Calculated properties

Within r2SCAN+U, Ni₂O₇P₂ (C2/m, No. 12) (face: (3 1 -2)) is found to have a mean surface energy of the equilibrium shape of 0.76 J/m² and a sphericity of the equilibrium shape of 0.86.

BeTa₂ (I4/mcm, No. 140) was studied in r2SCAN meta-GGA, where its mean surface energy of the equilibrium shape equals 2.96 J/m², its flatness of the equilibrium shape equals 1, its elongation of the equilibrium shape equals 1.04, its sphericity of the equilibrium shape equals 0.97 and its formation energy of a 5 nm particle equals 0.149 eV per atom.

Within r2SCAN meta-GGA, FeCo6Ga3 (R3m) is found to have a mean surface energy of the equilibrium shape of 2.04 J/m², a flatness of the equilibrium shape of 1.09, an elongation of the equilibrium shape of 1, a sphericity of the equilibrium shape of 0.94 and a formation energy of a 5 nm particle of 0.012 eV per atom.

LiN₂NiSr₂ (Pmmm, No. 47) was studied in r2SCAN meta-GGA, where its mean surface energy of the equilibrium shape equals 0.94 J/m² and its formation energy of a 5 nm particle equals -0.502 eV per atom.

Ti3Cu4 (I4/mmm) was studied in GGA-PBEsol, where its mean surface energy of the equilibrium shape equals 2.184 J/m², its flatness of the equilibrium shape equals 1, its elongation of the equilibrium shape equals 1.06 and its formation energy of a 5 nm particle equals 0.096 eV per atom.

In₂SbSe (P4/mmm, No. 123) (face: (0 0 1)) was studied in r2SCAN meta-GGA, where its mean surface energy of the equilibrium shape equals 0.30 J/m², its share of the equilibrium shape on its main form of face equals 70 %, its flatness of the equilibrium shape equals 1, its elongation of the equilibrium shape equals 1.32, its formation energy of a 5 nm particle equals -0.284 eV per atom and its share of the equilibrium shape on {001} equals 21.3 %.

Within r2SCAN meta-GGA, InOY₃ (Pm3̄m, No. 221) (face: (1 0 0)) is found to have a mean surface energy of the equilibrium shape of 1.07 J/m², a share of the equilibrium shape on its main form of face of 37 %, a flatness of the equilibrium shape of 1, an elongation of the equilibrium shape of 1, a sphericity of the equilibrium shape of 0.95 and a formation energy of a 5 nm particle of -1.390 eV per atom.

Within r2SCAN meta-GGA, Ga₄In₂O₉ (C2/m, No. 12) is found to have a mean surface energy of the equilibrium shape of 0.91 J/m², a share of the equilibrium shape on its main form of face of 48 %, a flatness of the equilibrium shape of 2.01, an elongation of the equilibrium shape of 1.127, a sphericity of the equilibrium shape of 0.80 and a formation energy of a 5 nm particle of -1.901 eV per atom.